Calculated properties

TiSi3O8 (C222)
functional: rigid-ion Morse (force field)
remark: doubtful: it relaxed to a cell whose proportions differ from the given one's by over 8%
excess enthalpy over a mechanical mixture of I41/amd TiO2 and I41/amd SiO2: 28.65 meV per atom

Ti3SiO8 (C222)
functional: PET-MAD-S 1.6 (machine-learned potential)
excess enthalpy over a mechanical mixture of I41/amd TiO2 and I41/amd SiO2: 31.14 meV per atom